## In-Ga-Zn oxide (amorphous, 1:1:2 metal atomic ratio), In atom (bonded to 5 O; to 6 O without the defect; 2.02 Å from the defect) at an O vacancy with one H 2.4 Å away (charge -1; as H on metal; the missing O was bonded to 1 In, 1 Ga and 2 Zn; the metals nearest to the vacant site are Zn at 1.5 Å, Zn at 1.6 Å, In at 2.0 Å, Ga at 3.0 Å and Ga at 3.6 Å)
HSE06 on r2SCAN geometries results
remark: such values missed their lab check, which had only other elements; a learned potential made the glass; it may ionize in a larger cell; metals trap two of the electrons, and in HSE06 such forms are almost never as stable as charge +1; includes a lasting rearrangement of the glass
C_Q (e²qQ/h) of ¹¹⁵In: -336 MHz

## the second intermediate in the aqueous cleavage of the Si-O bond of Si(OSiH3)F2-OSiH3 (a cluster model of SiO2) by HF2⁻, 6 further explicit waters, etchant at 1 mol/L, associative path; at this point: adduct
B3LYP-D4/C-PCM results
Si–O_LG distance (LG: leaving group): 1.769 Å